{"compound": "bromellite (BeO)", "system": "boron-fluorine pair (B_Be–F_O), C1-symmetric defect with net charge -1", "method": "r2SCAN meta-GGA", "mean separation of the defect's boron atom from 2 neighbouring oxygen atoms [Å]": 1.546, "mean separation of the defect's fluorine atom from 2 neighbouring beryllium atoms [Å]": 1.587, "total spin magnetic moment [μ_B]": 1}
{"compound": "the reaction SiH2Cl2* → SiH2Cl* + Cl* on Si-terminated MnP-type RhSi(011) (axes b < a < c) precovered with 4.4 CH2CHCH2 per nm²", "system": "1.58 nm² cell", "method": "r²SCAN+rVV10//rev-vdW-DF2", "remark": "the same calculation in rev-vdW-DF2 missed its lab check on clean surfaces' barriers; the barrier may be too high, as the path starts above the reactants' lowest state; the layer rearranges into a higher form than its reference, and a lower one may exist", "transition-state energy relative to the adsorbed reactant [eV]": 2.51, "TS energy vs. gas-phase reactant [eV]": 2.12}
{"compound": "Ru(0001) with 1 ML of H in fcc sites", "system": "Si atom (bonded to 3 O and C) of intact adsorbed (3-aminopropyl)triethoxysilane, θ = 0.63 nm⁻²", "method": "RPBE ΔSCF on r²SCAN+rVV10 geometries", "remark": "its lab check passed, but had no case like this; at best metastable, as a reacted form is lower; the hole is probably overscreened in this small cell", "E_B(Si 2p3/2) (E_F = 0, calibrated to one experimental line) [eV]": 101.88}
{"compound": "solid La(C12H19)3 (C12H19 has SMILES Cc1c(C)c(C)[c-](C(C)C)c1C)", "system": "molecular crystal, space group C2/c, 4 formula units per primitive cell", "method": "rev-vdW-DF2", "d_avg(La–C) [Å]": 2.916, "shortest intermolecular carbon–hydrogen contact distance [Å]": 2.51, "shortest intermolecular H···H distance [Å]": 2.20, "shortest intermolecular C···C distance [Å]": 3.36}